Within r2SCAN, the (11$\bar{2}$0) V$_{2}$MgAg$_{2}$BaO$_{8}$ surface (P$\bar{3}$) (terminated by a half layer of O over a half layer of O and O, from the bulk band edges) is found to have an ionisation energy of 6.41 eV.

the (331) Rb$_{2}$B$_{12}$H$_{12}$ surface (Fm$\bar{3}$) (terminated by H (out of BH) over H (out of BH$_{2}$), BH (out of B$_{2}$H), H (out of BH), B (out of BH), B (out of B$_{2}$H), B, RbH, BH (out of BH$_{2}$), BH, B (out of BH) and BH$_{2}$, from the bulk band edges) was studied in r2SCAN, where its ionisation energy equals 7.47 eV.

Within HSE06, the (001) Sn$_{2}$Pt$_{2}$VSc surface (Pmn2$_{1}$) (terminated by Pt over ScVSn$_{2}$, from the bulk band edges) is found to have an ionisation energy of 4.10 eV.

Within r2SCAN, the (221) surface of CuBSeS (Cc) (ending in CuS over CuB2SeS, from the bulk band edges) is found to have an ionisation energy of 5.14 eV.

the (010) InMgYTe$_{3}$ surface (Cmcm) (terminated by In over 2 Te, from the bulk band edges) was studied in HSE06, where its ionisation energy equals 4.66 eV.

Within r2SCAN+rVV10, the (110) pyrite-type MgTe$_{2}$ surface (Pa$\bar{3}$) (terminated by Te over Mg (out of Mg$_{2}$Te$_{2}$) and Te, from the bulk band edges) is found to have an ionisation energy of 5.51 eV.

Within r2SCAN, the (0001) IrIn$_{6}$O$_{12}$ surface (R$\bar{3}$) (terminated by 3 O over 3 O and 3 In, from the bulk band edges) is found to have an ionisation energy of 6.59 eV.

Within r2SCAN+rVV10, the (110) surface of C2H7N4NaO2 (Pnma) (ending in H (out of H4N4) over H (out of NaCHO2), C (out of CHN2), half a plane of H, HN2 (out of CHN2), NaCO2 (out of NaCHO2), H, H3N4 (out of H4N4) and H, from the bulk band edges) is found to have an ionisation energy of 6.74 eV.

Within r2SCAN+U, the (100) surface of BiMnVO5 (P-1) (ending in BiO over O, from the bulk band edges) is found to have an ionisation energy of 5.04 eV.

Within HSE06, the (11-20) surface of SrB12H12 (P31c) (ending in H (out of BH2) over H (out of BH), H, B (out of BH), BH, B, BH (out of BH2) and BH, from the bulk band edges) is found to have an ionisation energy of 8.58 eV.

the (100) Zn$_{3}$CdSe$_{4}$ surface (P$\bar{4}$3m) (terminated by a half layer of Zn over 2 Se, from the bulk band edges) was studied in HSE06, where its ionisation energy equals 5.99 eV.

Within HSE06, the (100) VMnCuO$_{4}$ surface (Cmcm) (terminated by a half layer of O over CuMnVO$_{2}$, 2 O and CuMnVO$_{2}$, from the bulk band edges) is found to have an ionisation energy of 6.13 eV.

Within r2SCAN+U, the (100) surface of BaCo(SeO3)2 (Pnma) (ending in SeO2 over O, from the bulk band edges) is found to have an ionisation energy of 6.47 eV.

Within HSE06, the (01$\bar{1}$2) SrBa$_{2}$TeO$_{6}$ surface (R$\bar{3}$) (terminated by 2 O over SrTe, from the bulk band edges) is found to have an ionisation energy of 5.93 eV.

Within HSE06, the (100) rock-salt SrO surface (Fm$\bar{3}$m) (terminated by SrO over SrO, from the bulk band edges) is found to have an ionisation energy of 4.55 eV.

Within HSE06, the (111) surface of vacancy-ordered double perovskite Rb2PdBr6 (Fm-3m) (ending in RbBr3 over Pd, from the bulk band edges) is found to have an ionisation energy of 6.80 eV.

The (010) surface of Sr3P14 (P21/c) (ending in half a plane of SrP2 over P, from the bulk band edges) was studied in r2SCAN, where its ionisation energy equals 4.45 eV.

Within r2SCAN+rVV10, the (10$\bar{1}$1) K$_{3}$As surface (P6$_{3}$/mmc) (terminated by K over 2 K, from the bulk band edges) is found to have an ionisation energy of 2.08 eV.

The (10-11) surface of MgZnMnF6 (P-31c) (ending in F over F and Mg, from the bulk band edges) was studied in HSE06, where its ionisation energy equals 7.30 eV.

the (001) Ba$_{3}$GeO$_{5}$ surface (P4/ncc) (terminated by a half layer of Ba over O, from the bulk band edges) was studied in HSE06, where its ionisation energy equals 2.53 eV.

Within HSE06, the (110) N$_{2}$H$_{8}$VOF$_{4}$ surface (Pna2$_{1}$) (terminated by H (out of NH$_{2}$O) over NHO (out of NH$_{2}$O) and HF, from the bulk band edges) is found to have an ionisation energy of 6.33 eV.

the (100) C$_{10}$H$_{12}$MnN$_{2}$O$_{6}$ surface (C2/c) (terminated by a half layer of H over H, from the bulk band edges) was studied in HSE06, where its ionisation energy equals 5.39 eV.

Within r2SCAN, the (010) La$_{4}$O$_{4}$Se$_{2}$S surface (Amm2) (terminated by 2 Se (out of La$_{4}$O$_{4}$Se$_{2}$S) over La$_{4}$O$_{4}$Se$_{2}$ (out of La$_{4}$O$_{4}$Se$_{2}$S) and La$_{4}$O$_{4}$Se$_{2}$S, from the bulk band edges) is found to have an ionisation energy of 5.76 eV.

the (001) monoclinic BiBaO$_{3}$ surface (C2/m) (terminated by a half layer of Bi over 2 O, from the bulk band edges) was studied in r2SCAN, where its ionisation energy equals 3.53 eV.